crystal & space group & case & method & remark & result \\
\hline
silver arsenate & P-43n & +2% equibiaxial strain in (001) & DFT-PBEsol & - & electronic DOS in a window of about ±0.4 eV centered on the Fermi energy 0.297 states/eV per atom; strain-induced change in total energy 2.476 meV/atom; average in-plane stress (tensile positive) 1.306 GPa \\
Co3NiCu2Sn2 & Fmmm & - & DFT-PBEsol & - & electronic DOS in a window of about ±0.4 eV centered on the Fermi energy 1.036 states/eV per atom; spin polarisation of the electronic states near the Fermi level -36.36 %; VRH shear modulus G 73.67 GPa; Young's modulus E in the Hill approximation 194.5 GPa; maximum zone-centre vibrational frequency of the computational cell 274.1 cm-1; max. atomic spin moment ms 0.649 μB \\
CsCo2P2 & I4/mmm & +0.8% uniaxial strain along [001] & DFT (LDA) & - & electronic DOS in a window of about ±0.2 eV centered on the Fermi energy 0.515 states/eV per atom \\
B2 nickel monoaluminide & - & under +1.5% shear between [110] and [001] & CHGNet 0.3.0 (machine-learned potential) & - & strain-induced change in total energy 0.363 meV/atom; shear stress 0.693 GPa \\
Ta2NbWMo2 & Cmmm & - & DFT-HSE06 & - & calculated VBM–CBM gap 0.00 eV \\
SrCaAuSb & F-43m & - & DFT-r2SCAN & without LO-TO splitting & highest phonon wavenumber at q = 0 (without LO–TO splitting) 148 cm-1 \\
ordered Mg0.75Zn0.25O & R-3m & uniaxial strain ε = -0.8% along [1-100] & DFT-PBEsol & - & wavenumber of the lowest-lying optical phonon at the Brillouin zone centre (negative if imaginary) 123.4 cm-1; average κL at 300 K 11.67 W m-1 K-1; κph(300 K) perpendicular to the c axis 14.63 W m-1 K-1; lattice contribution to the c-axis thermal conductivity at 300 K 5.740 W m-1 K-1; directionally averaged lattice thermal conductivity at 300 K without isotope scattering 12.18 W m-1 K-1 \\
Cd2HfSnO6 & R3 & +3% equibiaxial strain in (0001) & TM & - & strain-induced change in total energy 21.30 meV/atom; average in-plane stress (tensile positive) 9.164 GPa \\
SrMg2P2 & P-3m1 & - & DFT-r2SCAN & - & maximum zone-centre vibrational frequency of the computational cell 312.5 cm-1 \\
LiMgLaPd2 & I-4m2 & - & DFT-HSE06 & - & wavenumber of the lowest-lying optical phonon at the Brillouin zone centre (negative if imaginary) 80.86 cm-1 \\
InAl2P3 & I-4m2 & - & DFT-PBEsol & - & elastic stiffness constant C33 113.2 GPa; elastic stiffness constant C44 52.71 GPa; ν (Hill average) 0.284; theoretical Vickers hardness (Hv, empirical model) 6.105 GPa; longitudinal sound speed in the polycrystalline material 6.374 km s⁻¹; isotropic aggregate VS 3.502 km s⁻¹ \\
ScHfN & P-6m2 & - & DFT (LDA) & - & volume 14.6 Å3/atom \\
calcium disulfide & Immm & - & MACE-MPA-0 (machine-learned potential) & without LO-TO splitting & highest phonon wavenumber at q = 0 (without LO–TO splitting) 445 cm-1 \\
Pb3CdSn2Se6 & Amm2 & - & vdW-DF3-opt1 & - & volume 26.9 Å3/atom \\
ordered W0.25Mo0.75Se2 & P-6m2 & uniaxial strain ε = +0.75% along [11-20] & rVV10 & without LO-TO splitting & highest phonon wavenumber at q = 0 (without LO–TO splitting) 330 cm-1 \\
Ca2SeH2 & I4/mmm & keeping the Sr2SeH2 lattice & DD-RSH-CAM & - & calculated VBM–CBM gap 3.29 eV \\
Hf2GaN & P63/mmc & uniaxial strain ε = +1.5% along [1-100] & PET-OMat-S (machine-learned potential) & - & volume 15.7 Å3/atom \\
Bi2AlO4F & C2/m & - & DFT-r2SCAN & - & wavenumber of the lowest-lying optical phonon at the Brillouin zone centre (negative if imaginary) 40.85 cm-1; average electronic part of the relative permittivity 4.286; mean long-wavelength refractive index 2.070 \\
Na2PbCdCl6 & R3 & uniaxial strain ε = +1% along [1-100] & DFT-PBEsol & - & calculated VBM–CBM gap 3.32 eV \\
HfPtS3Se & Cm & - & optB88-vdW & doubtful: the gap is so narrow that the bands may be inverted & directional harmonic mean hole mass ⟨1/mh*⟩⁻¹ 0.487 m0 \\
SrIrNi & Imma & - & PBEsol+DMFT & - & maximum dynamically screened moment of a d shell in the paramagnetic state 0.175 μB; instantaneous d-shell moment (maximum over sites) 0.982 μB; ratio of the quasiparticle effective mass to the band mass 1.443 \\
In2SSe2 & R-3m & - & rVV10 & - & volume 25.4 Å3/atom \\
LaIrGe & P4/nmm & - & r²SCAN+rVV10 & - & electronic DOS in a window of about ±0.2 eV centered on the Fermi energy 0.676 states/eV per atom \\
LaHf2Zn3In6 & C2/m & - & DFT-r2SCAN & - & volume 21.4 Å3/atom \\